DFT results

DFT-PBE predicts that CaSc4Si3 (Cmcm, no. 63) has a net spin moment of 0.00 μB/atom.
r²SCAN+rVV10 predicts that orthorhombic Ca5Sb3 (no spin) has a density ρ of 3.80 g/cc, an E_coh of 3.59 eV atom⁻¹ and a DOS at EF of 0.699 per eV per atom.
r²SCAN+U+rVV10 predicts that Mn4AsCl5 (P-1) has a signed distance to the hull of all other phases (positive above) of 49 meV atom⁻¹.
DFT-PBE gives YFe3Co2 (P6/mmm, no. 191) a density ρ of 7.19 g/cc, a signed distance to the hull of all other phases (positive above) of 10 meV atom⁻¹, an E_coh of 4.92 eV atom⁻¹ and a DOS at EF of 0.98 per eV per atom.
Experimentally, ReB2 (P63/mmc) has a density of 12.68 g/cm³ (hexagonal, theoretical density from lattice). DFT-r2SCAN predicts that hexagonal ReB2 has a density ρ of 12.67 g/cc, an E_coh of 7.10 eV atom⁻¹ and a DOS at EF of 0.20 per eV per atom.
DFT-r2SCAN gives Zn2B2O5 (Imm2, no. 44) a theoretical energy gap of 3.71 eV.
r²SCAN+rVV10 gives Tl3PS4 (P-421c, no. 114) a formation enthalpy of -0.47 eV atom⁻¹.
DFT-PBE gives TiMoC2 (R-3m, no. 166) a cell volume per atom of 10.2 Å³ per atom.
DFT-r2SCAN predicts that CaPt2Si2 (I4/mmm, no. 139) has a net spin moment of 0.00 μB/atom.
r²SCAN+rVV10 predicts that Sr3Tc2O7 (I4/mmm, no. 139) has a formation enthalpy of -2.60 eV atom⁻¹.
DFT-r2SCAN gives LiTlSr2O4 (P2/m, no. 10) a theoretical min. direct gap of 2.20 eV.
DFT-r2SCAN predicts that NdMg3Pt3In3 (P-6m2, no. 187) has a density ρ of 9.08 g/cc and a DOS at EF of 0.394 per eV per atom.